DFT results

With VASP (PBEsol with hybrid band edges), we obtain for Zn-doped GaAs (10^18.05 cm⁻³) grown at 700 °C with an anion share of 0.9 a log10 of the holes per cm³ of 17.98, a log10 of the solubility per cm³ of 19.87 and a supersaturation of -0.720 eV.
With r2SCAN+rVV10, we obtain for cubic Au$_{2}$Yb$_{3}$Te$_{4}$ (F-43m, cubic) a magnetic moment of 0.00 μB per atom.
With DFT (r2SCAN), we obtain for GaN: GaN with 1 Mg, 2 O and 1 H added, and 1 N removed, in charge state −2, structure cdf3bb an energy from the start of -3.11 eV.
Calculations on Ge-doped AlSb (10^19 cm⁻³) grown at 900 °C with an anion share of 0 with HSE (33% exact exchange) defect energies in mass action yield a log10 of the holes per cm³ of 19.00, a log10 of the solubility per cm³ of 19.99 and a supersaturation of -0.466 eV.
With DFT (PBE), we obtain for the (1 1 0) surface plane of cubic Ir$_{3}$Pa (Pm-3m, cubic) a work function of 4.06 eV.
With r2SCAN+rVV10, we obtain for orthorhombic TaTlS$_{3}$ (Pnma, orthorhombic) a magnetic moment of 0.00 μB per atom.
Calculations on cubic Ni$_{9}$S$_{8}$ (Fm-3m, cubic) with r2SCAN+rVV10 yield a density of 5.28 g/cm³, a cohesive energy of 4.50 eV/atom and a states at Fermi level of 0.73 per eV per atom. When Ni9S8 (godlevskite, C222) is measured, the density is 5.273 g/cm³ (calculated from X-ray cell).
Calculations on BaBr2·2H2O (P4/nmm) with DFT (r2SCAN) yield a calculated band gap of 4.76 eV.
Calculations on KBa4B3N6 (Im-3m) with an estimate of the light of Eu²⁺ (r2SCAN+U ΔSCF and a learned potential's force constants, scaled to measurement) yield an estimated energy of Eu²⁺'s 5d-4f emission of 1.95 eV.
With r2SCAN+D3, we obtain for La(SO4)Br (R3m) a volume of 17.2 Å³ per atom.
Calculations on La3Ge (Pm-3m) with DFT (PBE) yield a formation energy of -0.39 eV per atom.
With DFT (r2SCAN), we obtain for CoTe (P63/mmc) a volume of 18.7 Å³ per atom.